First-principles data

Rb4NaCuO2Se (P4/mmm) by r2SCAN + spin-orbit coupling → SOC-induced valence-band spin splitting 0.00 meV, VB spin-splitting coefficient α 0.00 eV Å, conduction-band spin splitting 0.00 meV, CB spin-splitting coefficient α 0.00 eV Å
Nb4Ni5Sn5 (I-4) by HSE06 → computed bandgap energy 0.68 eV
CsCaSb (No. 129) by r2SCAN+rVV10 → Ca–Sb nearest-neighbor distance 3.16 Å, Cs–Sb nearest-neighbor distance 3.90 Å
IrInSn (F-43m) by r2SCAN → shear modulus μ 37.6 GPa, elastic modulus (E) 103 GPa, Poisson's ratio ν 0.36, ρ_calc 11.1 g/cm³, hydrostatic bulk modulus 126 GPa, universal elastic anisotropy (AU) 0.01
LaYCuAg (No. 99) by r2SCAN → ⟨q_Bader⟩(La) 1.20 e, ⟨q_Bader⟩(Y) 1.56 e, ⟨q_Bader⟩(Cu) -1.41 e, ⟨q_Bader⟩(Ag) -1.35 e
Cs₂LiTi₃F₁₂ (No. 166) by r2SCAN+U → Ti–F nearest-neighbor distance 1.89 Å, Li–F nearest-neighbor distance 2.03 Å, Cs–F nearest-neighbor distance 3.19 Å
Na₃Y₂ScTe₆ (No. 12) by r2SCAN+rVV10 → occupied Te 5p band centre relative to the VBM -1.97 eV
LaMg₂Sn₂ (No. 123) by r2SCAN → Vzz(La) 4.05 ×10²¹ V/m², asymmetry parameter η of the La EFG tensor 0.00, size of the La NMR quadrupolar coupling CQ 20.2 MHz, max. NQR freq. (La) 4.32 MHz, Vzz(Mg) 0.60 ×10²¹ V/m², asymmetry parameter η of the Mg EFG tensor 0.32
TaMnFeAl (No. 216) by r2SCAN → λ_dip (reflectance) 520 nm, minimum reflectance of the dip 45 %
MnF4 (Cmce) by r2SCAN+U+rVV10 → ⟨q_Bader⟩(Mn) 2.27 e, ⟨q_Bader⟩(F) -0.57 e
Sr₂Pd₃Sn₄Ge (No. 115) by r2SCAN → ⟨q_Bader⟩(Sr) 1.42 e, ⟨q_Bader⟩(Pd) -0.93 e, ⟨q_Bader⟩(Sn) 0.10 e, ⟨q_Bader⟩(Ge) -0.45 e
TlZnMoF₆ (No. 74) by r2SCAN+U → energy above the ground-state hull 9 meV atom⁻¹, ρ_calc 5.22 g/cm³, SOC-corrected formation energy -2.525 eV per atom
ScNb₅C₅ (No. 12) by r2SCAN → bare intraband plasma frequency ħω_p 3.20 eV, lowest bare plasma energy over all polarisations 3.04 eV, lowest plasmon excitation energy 22.25 eV, fraction of incident sunlight absorbed by an opaque specimen 47 %, daylight transmission at 10 nm thickness 23 %, spectral width of the hyperbolic regime 0.00 eV
Ni₂PtBi₆ (No. 162) by r2SCAN+rVV10 → intraband plasma frequency 3.94 eV, square root of the mean-square Fermi velocity 5.68 ×10⁵ m/s, ρλ 19.3 ×10⁻¹⁶ Ω m², lowest plasma frequency ωp 3.63 eV, largest intraband plasma frequency 4.52 eV, ρλ product along the best axis 15.4 ×10⁻¹⁶ Ω m²
Fr₂KSbI₆ (No. 225) by r2SCAN+rVV10 → energy separation between the two highest valence bands 0.20 eV
Nb₃SeIBr₃Cl₃ (No. 156) by r2SCAN+rVV10 → rate of change of the band gap with pressure -2.3 meV/GPa, computed dE_g/d ln V 0.05 eV, computed logarithmic volume derivative of the minimum direct bandgap 0.05 eV, hydrostatic bulk modulus 23.8 GPa